First-principles data

CsTlTi4V6O24 (R-3, no. 148), temperature: 300 | Boltzmann equation in r²SCAN | mean lattice thermal conductivity at 300 K by the Boltzmann equation in r2SCAN: 1.26 W/(m K) | lattice thermal conductivity in its worst direction at 300 K by the Boltzmann equation in r2SCAN: 1.23 W/(m K) | ratio of the best direction's lattice thermal conductivity to the worst's at 300 K by the Boltzmann equation in r2SCAN: 1.05 | mean width of the phonons, as a share of their frequency, at 300 K by the Boltzmann equation in r2SCAN: 6.53 % | share of the lattice thermal conductivity that is tunnelling between modes at 300 K by the Boltzmann equation in r2SCAN: 69.60 %
MgNi3O7 (R-3, no. 148), temperature: 300 | Boltzmann equation in r²SCAN | mean lattice thermal conductivity at 300 K by the Boltzmann equation in r2SCAN: 34.65 W/(m K) | lattice thermal conductivity in r2SCAN at 300 K in the worst direction: 6.70 W/(m K) | ratio of the lattice thermal conductivity in r2SCAN at 300 K in the best direction to that in the worst: 7.3 | mean width of the phonons, as a share of their frequency, in r2SCAN at 300 K: 0.6 % | share of the lattice thermal conductivity that is tunnelling between modes at 300 K by the Boltzmann equation in r2SCAN: 1.34 %